We ran DFT (r2SCAN) on Mg<sub>5</sub>In<sub>8</sub>Sn in No. 82 and found that its Im ε<sub>inter</sub> at ħω = 0.5 eV is 191, its Im ε<sub>inter</sub> at ħω = 0.75 eV is 133, its Im ε<sub>inter</sub> at ħω = 1 eV is 92, its Im ε<sub>inter</sub> at ħω = 1.25 eV is 63, its Im ε<sub>inter</sub> at ħω = 1.5 eV is 46 and its Im ε<sub>inter</sub> at ħω = 2 eV is 25.

We ran r2SCAN+U shifted to the HSE06 gap on TmMoO<sub>4</sub> in No. 15 (remark: 4f levels left out) and found that its calculated excess of the optical onset over the energy gap is 0.74 eV, its optical absorption edge at 10 μm⁻¹ (direct transitions only) is 3.98 eV, its direct-transition absorption coefficient α(589 nm) is 0.59 per μm and its ideal solar cell efficiency for a 0.5 μm thick absorber with direct absorption only is 9.8 %.

When SrLa<sub>4</sub>Co<sub>2</sub> in No. 2 is calculated with DFT (r2SCAN), the log-log slope of magnetic moment versus volume is 5.09 and the incompressibility K is 16.1 GPa.

When BaAgInF<sub>6</sub> in No. 149 is calculated with DFT (r2SCAN), the zz component of the In electric-field-gradient tensor in its principal axis system is 1.13 ×10²¹ V/m², the (V<sub>xx</sub> − V<sub>yy</sub>)/V<sub>zz</sub> at the In site is 0.00, the magnitude of e²qQ/h at the In site is 21.1 MHz, the highest nuclear quadrupole resonance frequency of indium is 3.52 MHz, the zz component of the F electric-field-gradient tensor in its principal axis system is 6.38 ×10²¹ V/m² and the (V<sub>xx</sub> − V<sub>yy</sub>)/V<sub>zz</sub> at the F site is 0.68.

When Zr2ZnGe2 in C2/m is calculated with DFT (r2SCAN), the 450 nm reflectance is 47 %, the 550 nm reflectance is 50 %, the 633 nm reflectance is 51 % and the 650 nm reflectance is 51 %.

We ran DFT (r2SCAN) on Y<sub>4</sub>Ir<sub>3</sub>Cu in No. 123 and found that its bare Drude plasma energy is 4.65 eV, its unscreened plasma energy (minimum over polarisation directions) is 4.58 eV, its first (lowest) plasmon energy is 10.88 eV, its localised surface plasmon Q factor (−ε<sub>1</sub>/ε<sub>2</sub>) for 633 nm light is 0.48, its opaque-surface solar absorptance α<sub>sol</sub> is 40 % and its visible transmittance T<sub>vis</sub> at a film thickness of 10 nm is 44 %.

When ScZnGaAl in No. 47 is calculated with DFT (r2SCAN), the magnitude of e²qQ/h at the Zn site is 7.43 MHz, the highest nuclear quadrupole resonance frequency of zinc is 2.01 MHz, the zz component of the Ga electric-field-gradient tensor in its principal axis system is 6.44 ×10²¹ V/m², the (V<sub>xx</sub> − V<sub>yy</sub>)/V<sub>zz</sub> at the Ga site is 0.21, the magnitude of e²qQ/h at the Ga site is 26.6 MHz and the highest nuclear quadrupole resonance frequency of gallium is 13.4 MHz.

When Y<sub>3</sub>Pd<sub>2</sub>Sn<sub>4</sub> in No. 12 is calculated with DFT (r2SCAN), the density of states at the Fermi level with spin-orbit coupling is 0.57 per eV per atom.

We ran DFT (r2SCAN) on Zr<sub>2</sub>WNi in No. 123 and found that its real part of the dielectric constant at a wavelength of 633 nm is -2.0 and its ε<sub>2</sub> at 633 nm is 26.

When HfNb<sub>2</sub>Au in No. 99 is calculated with DFT (r2SCAN), the density of states at the Fermi level with spin-orbit coupling is 0.86 per eV per atom.

We ran r2SCAN+rVV10 on C24H28B2N16O2Sr in P-1 and found that its mean atoms-in-molecules (AIM) charge on Sr is 1.68 e, its mean atoms-in-molecules (AIM) charge on B is 2.32 e, its mean atoms-in-molecules (AIM) charge on C is 0.60 e, its mean atoms-in-molecules (AIM) charge on O is -1.33 e, its mean atoms-in-molecules (AIM) charge on N is -1.44 e and its mean atoms-in-molecules (AIM) charge on H is 0.17 e.

We ran DFT (r2SCAN) on Hf<sub>4</sub>Ni<sub>3</sub>Ir in No. 6 and found that its mean atoms-in-molecules (AIM) charge on Hf is 1.56 e, its mean atoms-in-molecules (AIM) charge on Ni is -1.34 e and its mean atoms-in-molecules (AIM) charge on Ir is -2.21 e.